monoclinic TiSb3P (Pm, no. 6) by SevenNet-0 (machine-learned potential) => volume per atom 23.6 Å^3/atom